DFT results

1. Mg3Sc4Al (space group P4/mmm), neutral Sc antisite on the Al site (Sc_Al), 32-atom supercell, elemental reference states: PET-OMat-S (machine-learned potential) formation energy 1.33 eV
2. RbSbTe2 (space group R3m), neutral interstitial F atom (F_i), 28-atom supercell, elemental reference states: DFT (LDA) (remark: doubtful: it includes the strain energy of another functional's geometry) formation energy -3.04 eV
3. GeSiC (space group P-3m1), neutral C vacancy defect (v_C), 24-atom supercell, elemental reference states: vdW-DF-cx (remark: doubtful: it includes the strain energy of another functional's geometry) formation energy 0.96 eV
4. Si4GeSn3 (space group R3), neutral Si vacancy (next to 1 Ge and 3 Sn), 32-atom cell, from the pure elements: SCAN (remark: doubtful: it includes the strain energy of another functional's geometry) formation energy 0.48 eV
5. Sc3Pt2Ag3 (space group P31m), neutral Ag vacancy defect (v_Ag), 24-atom supercell, elemental reference states: DFT (r2SCAN) formation energy 1.21 eV
6. potassium dichloroiodate(I) (space group R-3m), neutral interstitial H atom (H_i), 28-atom supercell, elemental reference states: hybrid DFT (HSE06) formation energy 0.47 eV
7. Mo4AgCuAl10 (space group Pmmm), neutral interstitial O atom (O_i), 32-atom supercell, elemental reference states: DFT-PBEsol formation energy -1.66 eV
8. Fr2AgBiCl6 (space group Fm-3m), neutral Cl vacancy defect (v_Cl), 30-atom supercell, elemental reference states: DFT (r2SCAN) formation energy 3.08 eV
9. Au3InSnBi (space group R3), neutral Sn vacancy, 24-atom cell, from the pure elements: DFT-PBEsol formation energy 1.11 eV
10. In4AsSb3 (space group Pmm2), neutral As vacancy, 32-atom cell, from the pure elements: SevenNet-0 (machine-learned potential) (remark: doubtful) formation energy 1.44 eV
11. Bi4Sb2Se3Te6 (space group P3m1), neutral Bi vacancy defect (v_Bi) (site 2 of 4), 45-atom supercell, elemental reference states: r²SCAN+D3(BJ) formation energy 3.12 eV
12. GeSiO4 (space group P-42_1m), neutral O vacancy defect (v_O) (next to 2 Ge and 1 Si), 24-atom supercell, elemental reference states: DFT-PBEsol formation energy 4.77 eV
13. WMoRuNi (space group Pmmm), neutral Ni antisite on the W site (Ni_W), 32-atom supercell, elemental reference states: PET-OMat-S (machine-learned potential) formation energy 0.43 eV
14. YPd2Al (space group P6_3/mmc), neutral Al antisite on the Y site (Al_Y), 32-atom supercell, elemental reference states: DFT (LDA) (remark: doubtful: it includes the strain energy of another functional's geometry) formation energy 1.85 eV
15. TaNb2MoS8 (space group P-6m2), neutral S vacancy defect (v_S) (site 4 of 4), 48-atom supercell, elemental reference states: r²SCAN+D3(BJ) (remark: doubtful) formation energy 3.03 eV
16. CrPd14Te (space group P4/mmm), neutral Pd vacancy defect (v_Pd) (site 4 of 5), 32-atom supercell, elemental reference states: MACE-MPA-0 (machine-learned potential) formation energy 0.75 eV
17. Sc2N (space group R-3m), neutral N vacancy (site 2 of 2), 24-atom cell, N-rich: r²SCAN+rVV10 formation energy 4.98 eV
18. LaIrSbO (space group P4/nmm), neutral Ir antisite on the La site (Ir_La), 32-atom supercell, elemental reference states: DFT (r2SCAN) formation energy 6.98 eV
19. NiAuCu2Zn4 (space group R-3m), neutral Au vacancy defect (v_Au), 32-atom supercell, elemental reference states: DFT (LDA) (remark: doubtful: it includes the strain energy of another functional's geometry) formation energy 1.18 eV
20. NiCu5Al4 (space group Cm), neutral Cu vacancy defect (v_Cu) (next to 6 Al, 4 Cu and 2 Ni), 30-atom supercell, elemental reference states: DFT (LDA) (remark: doubtful: it includes the strain energy of another functional's geometry) formation energy 1.14 eV
21. manganese ditelluride (space group Cmcm), neutral interstitial C atom (C_i), 24-atom cell, Mn-rich growth conditions: vdW-DF2 (remark: doubtful: it includes the strain energy of another functional's geometry) formation energy 2.92 eV
22. LiCNS (space group Pnma), neutral Li vacancy defect (v_Li), 32-atom supercell, elemental reference states: MACE-MPA-0 (machine-learned potential) (remark: doubtful: it relaxed to a cell whose proportions differ from the given one's by over 8%) formation energy 2.66 eV
23. Y4SiSe3 (space group I4/mmm), neutral Si-on-Se antisite (site 2 of 2), 32-atom cell, from the pure elements: DFT-PBEsol formation energy 1.97 eV
24. IrRhCuSi (space group F-43m), neutral Ir vacancy, 32-atom cell, from the pure elements: r²SCAN+SOC formation energy 0.98 eV
25. Pb7S3Se4 (space group C2/m), neutral S antisite on the Se site (S_Se) (site 2 of 2), 42-atom supercell, elemental reference states: DFT (LDA) (remark: doubtful: it includes the strain energy of another functional's geometry) formation energy -0.03 eV
26. rhombohedral zinc orthogermanate, neutral O vacancy defect (v_O) (site 3 of 4), 42-atom supercell, elemental reference states: SevenNet-l3i5+D3(BJ) (machine-learned potential) formation energy 4.08 eV
27. Ca3MnNiO6 (space group R-3c), neutral Ni vacancy defect (v_Ni), 44-atom supercell, elemental reference states: DFT (r2SCAN) (remark: not the ground state; doubtful: the run may have ended in a false, metastable or unconverged electronic or spin state) formation energy 3.35 eV
28. MnAu5Cu2 (space group Pbam), neutral Mn antisite on the Au site (Mn_Au) (site 2 of 3), 32-atom supercell, elemental reference states: r²SCAN+rVV10 (remark: doubtful: it includes the strain energy of another functional's geometry) formation energy -0.36 eV
29. Ag2RhCl6 (space group R-3), neutral O interstitial, 36-atom cell, from the pure elements: r²SCAN+D3(BJ) formation energy 2.49 eV
30. La6Ga2NO (space group Fm-3m), neutral interstitial La (La_i), 30-atom supercell, elemental reference states: MS1 (remark: doubtful: it includes the strain energy of another functional's geometry) formation energy 2.81 eV
31. tin(II) chloride (space group C2/m), neutral Cl vacancy defect (v_Cl) (site 2 of 3), 27-atom cell, Cl-rich growth conditions: DFT (r2SCAN) (remark: doubtful: it includes the strain energy of another functional's geometry) formation energy 2.80 eV
32. Hf3Ta2C5 (space group C2/m), neutral Hf vacancy defect (v_Hf) (site 1 of 2), 30-atom supercell, elemental reference states: DFT-PBEsol formation energy 6.75 eV